beta-gallium oxide in C2/m, pair made of Fe incorporated on the Ga sublattice and Be incorporated on the Ga sublattice, in its lowest form at each charge
functional: DD-r²SCAN
remark: the supercell may bias an open shell's anisotropy; not checked against measurements
lowest principal value of the elastic dipole (positive if it expands the crystal) (charge -1, Fermi level at the valence band top): -7.9 eV
middle principal value of the elastic dipole (positive if it expands the crystal) (charge -1, Fermi level at the valence band top): -7.1 eV
highest principal value of the elastic dipole (positive if it expands the crystal) (charge -1, Fermi level at the valence band top): -4.7 eV

the reaction Ni(CH2CHCH)* → Ni* + CH2CHCH* on Ni/Si-terminated NiSi(010) (axes b < a < c)
functional: harmonic transition-state theory on optB88-vdW//rev-vdW-DF2
remark: the same calculation in rev-vdW-DF2 missed its lab check on barriers
log10 of the forward rate constant in s⁻¹ (200 °C): 4.8
log10 of the forward rate constant in s⁻¹ (300 °C): 6.2
log10 of the forward rate constant in s⁻¹ (400 °C): 7.2
log10 of the backward rate constant in s⁻¹ (300 °C, per site at unit coverages): 5.7

CF2C(O)CHC(CF)O adsorbed on the Al/Cu-terminated (001) surface of η2-CuAl, indexed with b < c < a
functional: optB88-vdW//rev-vdW-DF2
remark: the same calculation in rev-vdW-DF2 missed its lab check
formation energy (against H2O(g), CH4(g), HF(g) and H2(g)): 6.67 eV

ZrSiO4 in I41/amd, N on O's site, net spin 2 μB at charge +3 and 1 μB at charge +2, in a metastable form at charge +2
functional: DFT-HSE06
remark: one charge is never the lowest (negative U); the same atoms are lower as another defect; such barriers missed their lab check, and real ones can be far lower
Marcus capture barrier (electron capture at charge +3): 1.32 eV
classical capture barrier from the configuration-coordinate curves (hole capture at charge +2): 0.00 eV
Marcus capture barrier (hole capture at charge +2): 0.00 eV

ordered Mg0.5Zn0.5O in Pmc21, Co interstitial, an ordered alloy, in the growth that favours it most, with chemical potentials relative to the elements of 0 eV for Co
functional: r²SCAN with HSE06 band edges
remark: a lower state may be missing; the defect may not keep this charge in a larger cell; an unsure finite-size correction; not checked against measurements
formation energy with Fermi level at valence band top (charge +4): -1.38 eV

splitting of Si(OSiH3)2(CH3)–OSiH3 (a cluster mimicking low-k organosilica) at the Si–O bond by HF and H3O⁺ acting together in water, 3 further explicit waters, etchant at 1 mol/L, its parts already together, a second alternative to the lowest path found, associative path
functional: ωB97M-V/SMD//B3LYP-D4
remark: this method missed its lab check
Gibbs energy barrier at 25 °C (largest rise from the reactants or any minimum reached first): 85.9 kJ/mol

gas-phase DEA channel W(PF3)4 + e⁻ → W(PF3)3 + PF3⁻
functional: r²SCAN-D4//ωB97X-D3(BJ)
remark: not checked against measurements
thermochemical threshold energy at 0 K: 2.08 eV

amorphous In-Zn oxide (In:Zn = 1:3), O atom (bonded to 2 In and 1 Zn; 3.09 Å from the defect) at an O vacancy with one H 3.7 Å away (charge -1; as H on metal; the missing O was bonded to 4 Zn; the metals nearest to the vacant site are Zn at 1.3 Å, Zn at 1.7 Å, Zn at 1.7 Å, Zn at 2.8 Å and In at 3.3 Å)
functional: DFT-r2SCAN
remark: such values missed their lab check; a learned potential made the glass; it may ionize in a larger cell; metals trap two of the electrons, and in HSE06 such forms are almost never as stable as charge +1; includes a lasting rearrangement of the glass
quadrupole coupling C_Q of ¹⁷O: 3.94 MHz
field-gradient asymmetry η: 0.41

cuprite (cuprous oxide), pair made of Zn incorporated on the Cu sublattice and Zn incorporated on the Cu sublattice, in its lowest form at each charge
functional: DD-r²SCAN
remark: not checked against measurements
lowest principal value of the elastic dipole (positive if it expands the crystal) (charge 0): 1.8 eV
middle principal value of the elastic dipole (positive if it expands the crystal) (charge 0): 2.1 eV
highest principal value of the elastic dipole (positive if it expands the crystal) (charge 0): 5.1 eV

low-density amorphous InGaZnO4 (5.24 g/cm³), H atom (neighbours Ga at 1.72 Å (which has 4 O), Zn at 1.74 Å (3 O); nearest O at 2.48 and 2.61 Å) at an O vacancy holding one H (charge 0; as H on metal; the missing O was bonded to 2 Ga and 1 Zn; nearest metals Ga at 1.7 Å, Zn at 2.0 Å, Ga at 2.3 Å, Zn at 3.0 Å and Zn at 3.4 Å)
functional: DFT-r2SCAN
remark: a learned potential made the glass; it may ionize in a larger cell; this form is never the stable one in HSE06
net s spin on the atom (in its PAW sphere): 0.003 electrons

amorphous multicomponent oxide with In, Ga and Zn cations in a mole ratio of 3:1:1, In atom (bonded to 6 O at 2.09 to 2.37 Å) (the higher in coupling of 2 such), defect-free, quenched sample 6
functional: LAK on r²SCAN geometries
remark: such values missed their lab check, which had only other elements; a learned potential made the glass
quadrupole coupling C_Q of ¹¹⁵In: 218 MHz

the reaction AlH2(acac)* → AlH(acac)* + H* on Pt(111), acac: acetylacetonate
functional: harmonic transition-state theory on RPBE//rev-vdW-DF2
remark: a pose with a barely broken bond is lower; the saddle is mainly another motion than the bond's breaking
log10 of the backward rate constant in s⁻¹ (300 °C, per site at unit coverages): -9.9

a-SiC:H with 42 at.% H (modeled as Si40C44H60), reaction Si-H + HBr → Si-Br + H2 of one molecule with one Si-H bond, lowest found in a search over such bonds
functional: rev-vdW-DF2 on r²SCAN+rVV10 geometries
remark: the same calculation in r2SCAN+rVV10 missed its lab check on reaction energies; the glass is a bond-switching model
reaction energy (from the free gas and the empty glass, with the by-product removed to the gas, negative if favourable): -1.07 eV

amorphous In-Ga-Zn oxide (In:Ga:Zn = 5:1:6), Zn atom (bonded to 4 O; 3.66 Å from the defect) at interstitial H (charge -1; as a hydroxyl; nearest metals Zn at 2.5 Å, Zn at 2.6 Å, Ga at 2.6 Å, Zn at 2.7 Å and Zn at 3.0 Å)
functional: DFT-r2SCAN
remark: not checked against measurements; a learned potential made the glass; it may ionize in a larger cell; metals trap two of the electrons, and in HSE06 such forms are almost never as stable as charge +1; includes a lasting rearrangement of the glass; without the cell's charged background, about 0.2 eV higher per unit of positive charge; with the core hole its sign may differ
initial-state Zn 1s binding-energy shift (relative to its element's mean in the defect-free film): 0.25 eV
initial-state Zn 1s binding-energy shift (relative to the same atom without the defect): 0.11 eV

Cl-segregated W(001)/TiN(001) coincidence interface, most stable site, one solute atom per 0.80 nm², matched at 8:9 surface cells, rotated by 45°, TiN strained by -0.2% and -0.2%
functional: DFT-r2SCAN
remark: an idealized interface, with no sites tried inside the TiN
shortest Cl-Ti distance from the solute: 2.37 Å
shortest Cl-W distance from the solute: 2.40 Å
shortest Cl-N distance from the solute: 2.81 Å
Bader charge of the Cl solute: -0.77 e
Voronoi volume of the Cl solute: 16.1 Å³

monoclinic hafnium oxide, pair made of an O-site vacancy and W incorporated on the Hf sublattice, charge +1, spin 1/2, on the O site with 4 Hf at a mean 2.20 Å, about C1 symmetry, nucleus: Hf with 6 O at 2.04 to 2.20 Å, 3.4 Å from the atom with the most spin
functional: PBEsol on HSE06 geometries
remark: hardly checked against measurements for such a metal; the isotropic part lacks core polarization
isotropic ¹⁷⁷Hf hyperfine coupling a: -12.2 MHz
axial ¹⁷⁷Hf hyperfine coupling b (A∥ = a + 2b): -0.92 MHz

SiO2 on polar Al0.25Ga0.75N surfaces, Ga atom (bonded to 4 N at 1.95 to 1.97 Å; 3.5 Å from the defect's centre; 3.9 Å into the Al0.25Ga0.75N from the interface at the N face (000-1) of Al0.25Ga0.75N) at interstitial H (charge +1; 5.1 Å into the Al0.25Ga0.75N from the interface at the N face (000-1) of Al0.25Ga0.75N) in a stack
functional: PBEsol ΔSCF on HSE06 geometries
remark: atoms' shifts narrowly missed their lab check; one small model of the interface
core-level Ga 2p binding-energy shift (relative to the mean line inside the Al0.25Ga0.75N without the defect): 0.36 eV
initial-state part of the Ga 2p shift (relative to the mean line inside the Al0.25Ga0.75N without the defect): 0.36 eV
final-state (screening) part of the Ga 2p shift (relative to the mean line inside the Al0.25Ga0.75N without the defect): 0.00 eV

the reaction Hf(CH3)(NH3)Cp2* → Hf(CH3)(NH2)Cp2* + H* on Hf/N-terminated HfN(100)
functional: harmonic transition-state theory on r²SCAN+rVV10//rev-vdW-DF2
remark: the same calculation in rev-vdW-DF2 missed its lab check on barriers
log10 of the forward rate constant in s⁻¹ (200 °C): 6.7
log10 of the forward rate constant in s⁻¹ (300 °C): 7.9
log10 of the forward rate constant in s⁻¹ (400 °C): 8.7
log10 of the backward rate constant in s⁻¹ (300 °C, per site at unit coverages): -14.7

bond-breaking step HCOOH* → HCOO* + hydrogen adatom on ruthenium (0001) with a preadsorbed PF3 density of 2.9 nm⁻², 1.02 nm² cell
functional: optB88-vdW//rev-vdW-DF2
remark: not checked against measurements
reaction energy (each species adsorbed separately): -0.97 eV

shorted metal-ferroelectric-metal structure of Pca2_1 Hf0.5Zr0.5O2(111) with Ru(0001) as top and bottom electrodes, 6 cation planes thick, ordered alloy, hcp Ru strained to fit the film, abrupt single-domain model, polarization counted from cubic fluorite, with In in place of all the outermost cations and 1/2 O removed for each outermost cation at its top interface, polarized toward the top interface
functional: LDA on r²SCAN+rVV10 geometries
remark: not checked against measurements
out-of-plane electric field in the film (negative if it opposes the polarization): 6.5 MV/cm

SiH3N(CH3)2 adsorbate on a C54-type TiSi2(111) slab with Si termination and 4.4 preadsorbed CH3CH(CH3)O per nm², 1.36 nm² cell
functional: rev-vdW-DF2
remark: the surface itself rearranges; the layer rearranges into a lower form than its reference; an adsorbed state may be short-lived; it may split as it lands; the search may have missed a lower arrangement of the layer
net Bader charge on the adsorbate: 0.01 e
work function change on adsorption: -0.04 eV
highest harmonic wavenumber of the adsorbate: 3001 cm-1

zinc oxide (ZnO), pair made of Sn incorporated on the Zn sublattice and Ag incorporated on the Zn sublattice, charge +2, spin 1/2, about C1 symmetry, nucleus: Zn with 4 O at 1.96 to 1.98 Å, 3.47 Å from the atom with the most spin
functional: DD-PBE0 on HSE06 geometries
remark: the sign means little, as η is near 1
quadrupole coupling eQVzz/h of ⁶⁷Zn: 2.06 MHz

OH-terminated α-cristobalite SiO2(101) with 4.9 single Si-OH groups per nm², band of the bend of OH bonded to Si (the higher in wavenumber of 2 such; one mode per cell) at the reacting site after the step Zn-O-H* + Hf(NMe2)4 → Zn-O-Hf(NMe2)3* + HNMe2 (earlier: ZnMe2 binds at O-H and loses Me as CH4, then H2O replaces the grafted group's Me with OH, releasing CH4), 1.6 nm² cell
functional: r²SCAN+rVV10
remark: not checked against measurements; the product may have lower forms
infrared intensity (per cell, field normal to the surface): 26 km/mol

a shorted capacitor of polar (Pca21) HfO2 (111) between Ru(0001) electrodes, 6 cation planes thick, hcp Ru strained to fit the film, abrupt single-domain model, polarization counted from cubic fluorite, with 1/2 F added for each outermost cation at its top interface, polarized toward the top interface
functional: r²SCAN+rVV10
remark: not checked against measurements
shift of the top interface's electron barrier from the stoichiometric interface's: -0.06 eV